DFT results

Compound, Case, Theory, Remark, Energy of the molecule beside the bond before it reacts (relative to the free gas and the empty glass) [eV]
a-ZnSnO3, "reaction Sn-O + NH3 → Sn-NH2 + H-O of one molecule with one Sn-O bond, at one 2.06 Å bond picked as typical, with the attacked Sn bonded to 6 O, and the leaving O to 2 Zn and 2 Sn at angles of 91°, 98° and 104° to the bond", r2SCAN on r2SCAN+rVV10 geometries, not checked against measurements; a learned potential made the glass; other bonds change too; the search is unsure in glasses with a metal; includes a lasting rearrangement of the glass, 1.66
borophosphosilicate glass with a 3:2:14 molar ratio of boron to phosphorus to silicon (model composition Si28B6P4O75), "reaction B-O + H2S → B-SH + H-O of one molecule with one B-O bond, at one 1.35 Å bond picked as typical, with the attacked B bonded to 3 O, and the leaving O to 1 B and 1 Si at an angle of 142° to the bond", PBE0-D3(BJ) on r2SCAN+rVV10 geometries, not checked against measurements; the glass is a bond-switching model, -0.14
amorphous SiO_x network with stoichiometry x = 1.5 (represented by Si44O66), "reaction Si-O + NH3 → Si-NH2 + H-O of one molecule with one Si-O bond, at one 1.64 Å bond picked for a low transition state, with the attacked Si bonded to 3 O and 1 Si, and the leaving O to 2 Si at an angle of 141° to the bond", rev-vdW-DF2 on r2SCAN+rVV10 geometries, not checked against measurements; the glass is a bond-switching model, -0.49
a-MgSiO3, "reaction Mg-O + NH3 → Mg-NH2 + H-O of one molecule with one Mg-O bond, at one 1.97 Å bond picked for a low transition state, with the attacked Mg bonded to 4 O, and the leaving O to 1 Si and 2 Mg at angles of 91° and 141° to the bond", rev-vdW-DF2 on r2SCAN+rVV10 geometries, not checked against measurements; a learned potential made the glass; other bonds change too; the search is unsure in glasses with a metal, -0.73
organosilicate glass (SiCOH) with 25% of its bridges as Si-CH2-Si (Si32C16O48H32 model), "reaction Si-C + CH3OH → Si-OCH3 + H-C of one molecule with one Si-C bond, at one 1.84 Å bond picked for a low product, with the attacked Si bonded to 3 O and 1 C, and the leaving C to 2 H and 2 Si at angles of 106°, 111° and 117° to the bond", rev-vdW-DF2 on r2SCAN+rVV10 geometries, not checked against measurements; the glass is a bond-switching model, -0.63
hydrogenated amorphous SiCN with 21 atomic percent hydrogen (simulated as Si46N32C26H28), "reaction Si-H + HCl → Si-Cl + H2 of one molecule with one Si-H bond, at one 1.49 Å bond picked for a low transition state, with the attacked Si bonded to 1 H and 3 C, and the leaving H to 1 Si", r2SCAN+rVV10, not checked against measurements; the glass is a bond-switching model; this glass's gap and easiest reactions may be those of defects, -0.25
a-InGaZnO4, "reaction Ga-O + NH3 → Ga-NH2 + H-O of one molecule with one Ga-O bond, at one 1.84 Å bond picked as typical, with the attacked Ga bonded to 4 O, and the leaving O to 2 Ga and 1 Zn at angles of 115° and 122° to the bond", r2SCAN+rVV10, not checked against measurements; a learned potential made the glass; other bonds change too; the search is unsure in glasses with a metal; includes a lasting rearrangement of the glass, 1.00
a-TiSi2O6, "reaction Ti-O + NH3 → Ti-NH2 + H-O of one molecule with one Ti-O bond, at one 1.82 Å bond picked for a low transition state, with the attacked Ti bonded to 4 O, and the leaving O to 2 Ti at an angle of 131° to the bond", rev-vdW-DF2 on r2SCAN+rVV10 geometries, not checked against measurements; a learned potential made the glass; the search is unsure in glasses with a metal, -0.86
a-In2O3, "reaction In-O + NH3 → In-NH2 + H-O of one molecule with one In-O bond, at one 2.1 Å bond picked for a low transition state, with the attacked In bonded to 5 O, and the leaving O to 4 In at angles of 109°, 122° and 123° to the bond", r2SCAN on r2SCAN+rVV10 geometries, not checked against measurements; a learned potential made the glass; other bonds change too; the search is unsure in glasses with a metal; includes a lasting rearrangement of the glass, 0.91
a-Ga2O3, "reaction Ga-O + NH3 → Ga-NH2 + H-O of one molecule with one Ga-O bond, at one 1.88 Å bond picked as typical, with the attacked Ga bonded to 4 O, and the leaving O to 3 Ga at angles of 123° and 136° to the bond", rev-vdW-DF2 on r2SCAN+rVV10 geometries, not checked against measurements; a learned potential made the glass; other bonds change too; the search is unsure in glasses with a metal, 0.83
a-GeS2, "reaction Ge-S + NH3 → Ge-NH2 + H-S of one molecule with one Ge-S bond, at one 2.14 Å bond picked for a low transition state, with the attacked Ge bonded to 3 S, and the leaving S to 2 Ge at an angle of 100° to the bond", r2SCAN on r2SCAN+rVV10 geometries, not checked against measurements; a learned potential made the glass, -1.73
a-Nb2O5, "reaction Nb-O + HF → Nb-F + H-O of one molecule with one Nb-O bond, at one 1.83 Å bond picked as typical, with the attacked Nb bonded to 5 O, and the leaving O to 2 Nb at an angle of 136° to the bond", PBE0-D3(BJ) on r2SCAN+rVV10 geometries, not checked against measurements; a learned potential made the glass; the search is unsure in glasses with a metal, -0.44
a-ZrO2, "reaction Zr-O + H2S → Zr-SH + H-O of one molecule with one Zr-O bond, at one 1.96 Å bond picked for a low product, with the attacked Zr bonded to 6 O, and the leaving O to 2 Zr at an angle of 146° to the bond", r2SCAN on r2SCAN+rVV10 geometries, not checked against measurements; a learned potential made the glass; other bonds change too; the search is unsure in glasses with a metal, 1.28
Si40O40N18C10H14 model of amorphous SiOCN with 11 at.% hydrogen, "reaction Si-N + H2S → Si-SH + H-N of one molecule with one Si-N bond, at one 1.72 Å bond picked for a low transition state, with the attacked Si bonded to 1 O and 3 N, and the leaving N to 1 H and 2 Si at angles of 116° and 116° to the bond", r2SCAN+rVV10, not checked against measurements; the glass is a bond-switching model, -0.54
amorphous silicon oxycarbide with 9% C and no H (modelled as Si42C10O64), "reaction Si-C + H2S → Si-SH + H-C of one molecule with one Si-C bond, at one 2.05 Å bond picked for a low transition state, with the attacked Si bonded to 2 O and 2 C, and the leaving C to 4 Si at angles of 100°, 101° and 113° to the bond", rev-vdW-DF2 on r2SCAN+rVV10 geometries, not checked against measurements; the glass is a bond-switching model, -0.45
amorphous GeSe2, "reaction Se-Se + HBr → Se-Br + H-Se of one molecule with one Se-Se bond, at one 2.41 Å bond picked for a low transition state, with the attacked Se bonded to 1 Ge and 1 Se, and the leaving Se to 1 Ge and 1 Se at an angle of 86° to the bond", PBE0-D3(BJ) on r2SCAN+rVV10 geometries, not checked against measurements; a learned potential made the glass, -0.40
a-TiO2, "reaction Ti-O + CH3OH → Ti-OCH3 + H-O of one molecule with one Ti-O bond, at one 2.08 Å bond picked for a low transition state, with the attacked Ti bonded to 5 O, and the leaving O to 2 Ti at an angle of 143° to the bond", r2SCAN+rVV10, not checked against measurements; a learned potential made the glass; the search is unsure in glasses with a metal, -0.16
amorphous Na2Si2O5, "reaction Na-O + NH3 → Na-NH2 + H-O of one molecule with one Na-O bond, at one 2.33 Å bond picked as typical, with the attacked Na bonded to 5 O, and the leaving O to 1 Si and 3 Na at angles of 94°, 101° and 113° to the bond", r2SCAN on r2SCAN+rVV10 geometries, not checked against measurements; a learned potential made the glass; other bonds change too; the search is unsure in glasses with a metal, -0.13
low-k organosilicate glass (SiCOH) with a 1:3 CH3:Si ratio (Si30C10O55H30 supercell), "reaction Si-O + CH3OH → Si-OCH3 + H-O of one molecule with one Si-O bond, at one 1.63 Å bond picked for a low transition state, with the attacked Si bonded to 4 O, and the leaving O to 2 Si at an angle of 126° to the bond", r2SCAN on r2SCAN+rVV10 geometries, not checked against measurements; the glass is a bond-switching model, -0.33
amorphous WO3, "reaction W-O + H2O → W-OH + H-O of one molecule with one W-O bond, at one 1.94 Å bond picked as typical, with the attacked W bonded to 6 O, and the leaving O to 2 W at an angle of 121° to the bond", PBE0-D3(BJ) on r2SCAN+rVV10 geometries, "not checked against measurements; a learned potential made the glass; other bonds change too; its cells are open ones, with large voids; the search is unsure in glasses with a metal", -0.91